Calculated properties

zinc-blende Ge0.5Si0.5, H_i, ordered model, charge +1; r2SCAN (remark: rough, as an atom is too loosely held to be harmonic); spring constant for stretching between hydrogen and the closest silicon atom 7.6 eV/Å²; spring constant for stretching between hydrogen and the closest germanium atom 4.2 eV/Å²; radial force constant kr between H and each of the 2nd to 4th closest neighbouring Ge atoms 0.5 eV/Å²; radial force constant kr between H and each of the 2nd to 4th closest neighbouring Si atoms 0.5 eV/Å²
β-Si3N4, H_N, 2c (on the threefold axis) N site, charge +2; PBEsol (remark: its small supercell probably lowers the symmetry; rough, as a distortion around the defect is nearly unstable); spring constant for stretching between hydrogen and the closest silicon atom 0.1 eV/Å²; H–Si stretching force constant for the 2nd nearest Si atom -0.1 eV/Å²; H–Si bond-stretching force constant k (3rd closest Si atom) -0.8 eV/Å²